indium aluminum antimonide (InAl2Sb3) (Imm2) by PET-OMat-S (machine-learned potential) => formation energy -0.1 eV per atom
HfBi2SrS5O (P1) by PBEsol => formation energy -1.3 eV per atom
Sn2Ge6Se6TeS (Imm2) by r2SCAN => formation energy -0.2 eV per atom
ReMo2SSe5 (Cm), isolated sheet, 1-layer by r²SCAN+D3(BJ) => formation energy -0.5 eV per atom
NiCoRu2Sr4Si4 (I-42m) by PET-OMat-S (machine-learned potential) => formation energy -0.5 eV per atom
Ti2Hf3Se8Te2 (Cm), isolated sheet, 1-layer by rev-vdW-DF2 (remark: doubtful: it includes the strain energy of another functional's geometry) => formation energy -1.1 eV per atom
titanium indium gallium selenide (Ti6InGaSe) (F-43m) by HSE06 => formation energy -0.4 eV per atom
ordered Zn0.2Cd0.8Se (I-4) by PET-MAD-S 1.6 (machine-learned potential) => formation energy -0.8 eV per atom
Sc5InGaN7 (R3m) by PBEsol => formation energy -1.5 eV per atom
LaOH (F-43m) by SevenNet-l3i5 (machine-learned potential) => formation energy -2.2 eV per atom
intermetallic Au3Ga2Al (Pmmn) by r²SCAN+SOC (remark: doubtful: it includes the strain energy of another functional's geometry) => formation energy -0.3 eV per atom
SnGeBi4Te8 (Cm), sheet, 1 layer by MACE-MPA-0+D3(BJ) (machine-learned potential) => formation energy -0.2 eV per atom
cobalt platinum selenide (CoPtSe4) (P2/m) by LDA => formation energy -0.3 eV per atom
manganese vanadium boride (MnVB6) (Cm) by HSE06 => formation energy -0.2 eV per atom
Zr3HfN4O2 (Amm2) by r2SCAN => formation energy -2.4 eV per atom
intermetallic MgIn8 (I4/mmm) by PET-OMAD-S (machine-learned potential) (remark: doubtful: it relaxed to a cell whose proportions differ from the given one's by over 8%) => formation energy 0.0 eV per atom